First-principles data

[PBE0-D3(BJ)//ωB97X-D3(BJ)] gas-phase reaction Mo(CO)5 + Si(OH)3(Si(OH)3) → Mo(Si(OH)3)2(CO)5, second reactant: a molecular model of an oxygen vacancy, which is an Si-Si bond; surface modeled: silica (remark: not checked against measurements): reaction enthalpy at 298 K = -92.2 kJ/mol
[r²SCAN+rVV10] OH-terminated m-ZrO2(001) (7.5 bridging OH nm⁻²), surface O atom (bonded to 2 Zr, and to Zr of the adsorbate; 0.7 Å below the adsorbate-free surface's top heavy atom; one of 2 alike) beside the adsorbed product of the step O-H* + Zr(NMe2)4 → O-Zr(NMe2)3* + HNMe2, coverage 0.93 per nm² (remark: the product may have lower forms): shortest bond length O-Zr = 2.05 Å, longest bond length O-Zr = 2.17 Å, bond length O-Zr (to the adsorbate) = 2.16 Å
[rev-vdW-DF2 with HSE06 band edges] ordered AlSb0.75As0.25 (P-43m), N(i) defect, an ordered alloy, with the pure elements as reservoirs (remark: a lower state may be missing; not checked against measurements): formation energy with Fermi level in mid gap = 1.18 eV, most stable charge with Fermi level in mid gap = 0.00 e
[DFT (PBEsol)] nickel disilicide (Fm-3m), randomly distributed substitutional F on Si sites, 5.8 per 100 lattice sites, or 9% of the Si sites (remark: many defects may have changed form on relaxing; not fully relaxed): shortest distance from F to the nearest F = 2.26 Å, shortest distance from F to the nearest Ni = 1.91 Å, shortest distance from F to the nearest Si = 1.65 Å, shortest distance from Ni to the nearest Ni = 3.35 Å, shortest distance from Ni to the nearest Si = 2.12 Å, shortest distance from Si to the nearest Si = 2.47 Å
[DD-PBE0 on HSE06 geometries] zinc-blende Si0.5Ge0.5, Mn(Si) defect, an ordered alloy, charge +1, spin 1, about Td symmetry, nucleus: Si with 4 Ge at 2.40 Å, 7.86 Å from the atom with the most spin, mean of 12 alike (remark: may be spin-contaminated; the isotropic part lacks core polarization): isotropic ²⁹Si hyperfine coupling a = 0.53 MHz, axial ²⁹Si hyperfine coupling b (A∥ = a + 2b) = 0.75 MHz
[r²SCAN+rVV10] clean monoclinic HfO2(001) surface, surface Hf atom (bonded to 6 O, and to Cl of the adsorbate; 1.2 Å below the adsorbate-free surface's top heavy atom) beside intact adsorbed BCl3, coverage 0.95 per nm² (remark: the surface is metastable, as it has a lower form; at best metastable, as a reacted form is lower; a bond of the surface opens): shortest bond length Hf-O = 1.98 Å, longest bond length Hf-O = 2.24 Å, bond length Hf-Cl (to the adsorbate) = 3.07 Å
[r2SCAN meta-GGA] amorphous In-Ga mixed oxide with a molar In-to-Ga ratio of 2:1, O atom (bonded to 2 In and 1 Ga; to 3 In without the defect; 2.10 Å from the defect) at an O vacancy (charge 0; the missing O was bonded to 2 In and 1 Ga; nearest metals In at 1.7 Å, In at 1.9 Å, Ga at 2.0 Å, In at 3.6 Å and In at 3.8 Å) (remark: such values missed their lab check; a learned potential made the glass): quadrupole coupling C_Q of ¹⁷O = 3.87 MHz, field-gradient asymmetry η = 0.62
[CCSD(T)//ωB97X-D3(BJ)] ligand-exchange pathway from PtHCl(CO)2 + SiH4 to PtH2(CO)2 + SiH3Cl in the gas phase (remark: not checked against measurements; its basis overbinds saddles with such heavy atoms, so the barrier is probably too low): transition-state enthalpy at 298 K (relative to the separated reactants, singlet path, step 1 of 2) = 64.1 kJ/mol
[r2SCAN meta-GGA] Co substituting for Al at the Σ5 (210)[001] symmetric tilt grain boundary in CsCl-type RuAl, substituting for Al 3.5 Å from the boundary plane, one solute atom per 1.19 nm² (remark: not checked against measurements): segregation energy from a substitutional site in bulk RuAl (negative if bound) = 0.07 eV
[ωB97M-V/SMD//B3LYP-D4] cleavage of the Al–N bond by H3PO4 in water for the Al(OH)2(H2O)-NH2 cluster model of AlN, 3 further explicit waters, etchant at 1 mol/L, a path on which the metal first binds the new group (remark: this method missed its lab check; the metal has fewer neighbors than in many solids, so may react far more easily than its film; the metal may hold too few waters; ωB97M-V's barriers on metals are below measured ones): Gibbs energy barrier at 25 °C (largest rise from the reactants or any minimum reached first) = 43.4 kJ/mol, log10 of the Eyring rate per bond in s⁻¹ (25 °C, 1 mol/L of etchant) = 5.2
[r²SCAN+rVV10] AlN(0001) slab with three F adatoms per four first-layer Al atoms, O atom (bonded to C) of intact adsorbed CO, coverage 1.00 per nm² (remark: the slab has an unscreened polarization field; a bond of the surface opens): bond length O-C = 1.12 Å, height above the adsorbate-free surface's top heavy atom = 1.4 Å
[RPBE//rev-vdW-DF2] SiH2Cl2(ads) → SiHCl2(ads) + H(ads) on TaSi2(10-12) (Si termination, F precoverage 15.7 nm⁻²), 1.53 nm² cell (remark: the layer has a lower arrangement that the search missed; the surface itself rearranges; counts from the reactant's rearranged layer; the search may have missed a lower arrangement of the layer; may include a further rebuilding of the surface): energy of the transition state relative to the gas-phase reactant = 2.58 eV
[r²SCAN+rVV10] O dangling bond (backed by three Hf) near the interface of amorphous HfO2 on monolayer MoS2, 1.4 Å into the amorphous HfO2 from interface 2, total charge 0, reaction: O-H + H′2 → O-H′ + HH′ (remark: one path at one site in one model; more than one step, with one saddle converged; only H's modes are counted; not checked against measurements): zero-point correction to the forward barrier (with hydrogen) = -0.043 eV, zero-point correction to the forward barrier (with deuterium) = -0.030 eV, zero-point correction to the reverse barrier (with hydrogen) = -0.043 eV, zero-point correction to the reverse barrier (with deuterium) = -0.030 eV, zero-point correction to the reaction energy (with hydrogen) = 0.000 eV, zero-point correction to the reaction energy (with deuterium) = 0.000 eV
[harmonic transition-state theory on r²SCAN+rVV10//rev-vdW-DF2] SiClF* scission to SiF* + Cl* on Si-terminated ZrSi2 (021) (axis convention c < a < b) (remark: the same calculation in rev-vdW-DF2 missed its lab check on barriers; the barrier may be too low, as DFT didn't follow the whole path; the saddle is mainly another motion than the bond's breaking): log10 of the forward rate constant in s⁻¹ (200 °C) = 8.3, log10 of the forward rate constant in s⁻¹ (300 °C) = 9.0, log10 of the forward rate constant in s⁻¹ (400 °C) = 9.5, log10 of the backward rate constant in s⁻¹ (300 °C, per site at unit coverages) = 2.6
[HSE06 hybrid DFT] carbon (Fd-3m), Al(C)–S(C) center, in its lowest form at each charge: transition level above valence band (0/-1) = 4.50 eV, pressure coefficient of the transition level's height above the valence band (0/-1) = 5 meV/GPa, pressure coefficient of the transition level's depth below the conduction band (0/-1) = 0 meV/GPa
[LAK ΔSCF on r²SCAN geometries] amorphous Ga-Zn mixed oxide with a molar Ga-to-Zn ratio of 1:1, O atom (of a hydroxyl; neighbours Ga at 1.89 Å (which has 4 O), Ga at 2.15 Å (5 O); H at 0.999 Å; 1.0 Å from the defect) at interstitial H (charge +1; as a hydroxyl; nearest metals Ga at 2.4 Å, Zn at 2.6 Å, Zn at 2.6 Å, Ga at 2.6 Å and Zn at 2.7 Å) (remark: a learned potential made the glass; without the cell's charged background, about 0.2 eV higher per unit of positive charge): core-level O 1s binding-energy shift (relative to its element's mean in the defect-free film) = 1.41 eV